First-principles data

MnInGaF6 [P312] was studied in r2SCAN+U, where its closest Ga–F contact distance equals 1.90 Å, its closest Mn–F contact distance equals 2.13 Å and its closest In–F contact distance equals 2.76 Å. Ti2Sn3O10 [Cmm2] was studied in r²SCAN, where its closest Ti–O contact distance equals 1.94 Å and its closest Sn–O contact distance equals 2.03 Å. Within r²SCAN, TlC4O2F2 [P-1] is found to have a closest C–O contact distance of 1.25 Å, a closest C–F contact distance of 1.33 Å, a nearest-neighbour C–C distance of 1.39 Å and a closest Tl–O contact distance of 2.76 Å. Bi3TaO7 [P-1] was studied in r²SCAN, where its closest Ta–O contact distance equals 1.96 Å and its closest Bi–O contact distance equals 2.14 Å. Within r²SCAN, Ca6GaN5 [P63/mcm] is found to have a closest Ga–N contact distance of 1.86 Å and a closest Ca–N contact distance of 2.41 Å. W2MoTe2Se4 [P-6m2] was studied in r2SCAN+rVV10, where its closest W–Se contact distance equals 2.55 Å and its closest Mo–Te contact distance equals 2.69 Å. Within r2SCAN+rVV10, C4H4Li2O6 [Cc] is found to have a closest H–O contact distance of 1.00 Å, a closest H–C contact distance of 1.10 Å, a closest C–O contact distance of 1.26 Å and a closest Li–O contact distance of 1.90 Å. Within r²SCAN, CaRuO4 [I4_1/amd] is found to have a closest Ru–O contact distance of 1.77 Å and a closest Ca–O contact distance of 2.37 Å. Within r²SCAN, Ca2YSbO6 [R-3] is found to have a closest Sb–O contact distance of 1.99 Å, a closest Y–O contact distance of 2.24 Å and a closest Ca–O contact distance of 2.33 Å. Ag2GaBO4 [I-4] was studied in r²SCAN, where its closest B–O contact distance equals 1.49 Å, its closest Ga–O contact distance equals 1.85 Å and its closest Ag–O contact distance equals 2.35 Å. Within r²SCAN, Ti6CN2 [P42/mnm] is found to have a closest Ti–N contact distance of 2.07 Å and a closest Ti–C contact distance of 2.09 Å. Within r²SCAN, Sr2P4O12·6H2O [P-1] is found to have a closest H–O contact distance of 0.97 Å, a closest P–O contact distance of 1.48 Å and a closest Sr–O contact distance of 2.51 Å. Within r2SCAN+U, LaMn3Cr4O12 [Im-3] is found to have a closest Mn–O contact distance of 1.93 Å, a closest Cr–O contact distance of 1.98 Å and a closest La–O contact distance of 2.64 Å. Within r²SCAN, elpasolite-type (NH4)2NaInF6 is found to have a closest N–H contact distance of 1.02 Å, a closest In–F contact distance of 2.08 Å and a closest Na–F contact distance of 2.20 Å. Within r2SCAN+U, CaCo3V4O12 [P1] is found to have a closest V–O contact distance of 1.79 Å, a closest Co–O contact distance of 1.98 Å and a closest Ca–O contact distance of 2.51 Å. Within r²SCAN, Sr4Al6O12(SO4) [I-43m] is found to have a closest S–O contact distance of 1.48 Å, a closest Al–O contact distance of 1.74 Å and a closest Sr–O contact distance of 2.42 Å. Within r²SCAN, Hf3Rh2In3 [P-62m] is found to have a closest Hf–Rh contact distance of 2.76 Å and a closest Rh–In contact distance of 2.92 Å. Within r²SCAN, KBePO4 [Pna2_1] is found to have a closest P–O contact distance of 1.52 Å, a closest Be–O contact distance of 1.61 Å and a closest K–O contact distance of 2.73 Å. B2AsP [P-4m2] was studied in r²SCAN, where its closest B–P contact distance equals 1.98 Å and its closest B–As contact distance equals 2.05 Å. AlPS4 [P222] was studied in r2SCAN+rVV10, where its closest P–S contact distance equals 2.06 Å and its closest Al–S contact distance equals 2.25 Å. Within r²SCAN, LiCaAlN2 [P21/c] is found to have a closest Al–N contact distance of 1.91 Å, a closest Li–N contact distance of 2.04 Å and a closest Ca–N contact distance of 2.40 Å. BaMn2F6 [P-31m] was studied in r2SCAN+U, where its closest Mn–F contact distance equals 2.12 Å and its closest Ba–F contact distance equals 2.62 Å. LuGaO3 [P6_3/mmc] was studied in r²SCAN, where its closest Ga–O contact distance equals 1.90 Å and its closest Lu–O contact distance equals 2.23 Å. Sr2ZnGe2OS6 [P-421m] was studied in r²SCAN, where its closest Ge–O contact distance equals 1.84 Å, its closest Ge–S contact distance equals 2.15 Å, its closest Zn–S contact distance equals 2.32 Å and its closest Sr–O contact distance equals 2.84 Å. Within r²SCAN, Ba2TaN3 [C2/c] is found to have a closest Ta–N contact distance of 1.91 Å and a closest Ba–N contact distance of 2.77 Å. Within r²SCAN, ScIrO4 [P2_1/c] is found to have a closest Ir–O contact distance of 1.92 Å and a closest Sc–O contact distance of 2.02 Å. In3GeO6 [Cmc21] was studied in r²SCAN, where its closest Ge–O contact distance equals 1.77 Å and its closest In–O contact distance equals 2.17 Å. Na3MgHP2O8 [P-1] was studied in r²SCAN, where its closest H–O contact distance equals 1.20 Å, its closest P–O contact distance equals 1.52 Å, its closest Mg–O contact distance equals 2.03 Å and its closest Na–O contact distance equals 2.29 Å. Within r²SCAN, RbNdO2 [R-3m] is found to have a closest Nd–O contact distance of 2.42 Å and a closest Rb–O contact distance of 2.96 Å. Within r²SCAN, Nd2Cu2Cd [Cmmm] is found to have a nearest-neighbour Cu–Cu distance of 2.52 Å, a closest Cu–Cd contact distance of 2.94 Å and a closest Nd–Cu contact distance of 3.00 Å. Within r2SCAN+rVV10, Ta3SBr7 [Cm] is found to have a closest Ta–S contact distance of 2.39 Å and a closest Ta–Br contact distance of 2.54 Å. Within r²SCAN, BaFe2Se4 [I4/m] is found to have a closest Fe–Se contact distance of 2.35 Å and a closest Ba–Se contact distance of 3.44 Å.